Computed values

crystal  space group  case  method  remark  conduction-band effective mass [m_e]
In<sub>6</sub>WO<sub>12</sub>  R-3  +1.6% biaxial strain in the (10-10) plane  r2SCAN meta-GGA  -  0.26
ordered Ca<sub>2</sub>Mg<sub>0.5</sub>Cd<sub>0.5</sub>PAs  Cm  +1% biaxial strain in the (001) plane, other dimensions held  DFT (PBEsol)  -  0.35
C6H14N2Te10  P-1  -  rVV10  -  0.47
Na<sub>2</sub>HgSnCl<sub>6</sub>  R3  -  WC  -  0.73
MoS<sub>3</sub>  P6<sub>3</sub>  -  mTASK  -  0.78
ordered Sn<sub>0.5</sub>Ge<sub>0.5</sub>Si<sub>2</sub>N<sub>4</sub>  Pm  -  mBJ  -  0.50
C2HCl5  Pnma  at 1 GPa  r2SCAN+D3(BJ)  -  1.95
Sb<sub>4</sub>TeSe<sub>3</sub>Cl<sub>4</sub>  P3m1  -  r2SCAN+D3(BJ)  -  0.27
Sr<sub>2</sub>BiSbO<sub>4</sub>BrCl  Pm  at 2 GPa  r2SCAN meta-GGA  -  0.83
ordered GaSi<sub>0.5</sub>Ge<sub>0.5</sub>O<sub>3</sub>  P31m  at 12 GPa  TPSS  -  0.37
BiAlB<sub>2</sub>O<sub>6</sub>  C2  +1.12% shear strain between [100] and [010]  DFT-LDA  -  0.84
Cl6 Li2 Pt1  Fm-3m  -  OFR2  -  0.54
SrZnGeSe4  Ama2  -  r2SCAN meta-GGA  -  0.43
SrMnSeO<sub>6</sub>  P312  -  r2SCAN meta-GGA  -  0.88
ordered MgS<sub>0.2</sub>Se<sub>0.2</sub>Te<sub>0.6</sub>  R3m  +2.4% uniaxial strain along [1-100], other dimensions held  DFT (PBEsol)  -  0.20
C<sub>2</sub>Cl<sub>4</sub>N<sub>3</sub>P  Cmcm  -0.5% biaxial strain in the (001) plane  r2SCAN+D3(BJ)  doubtful  4.31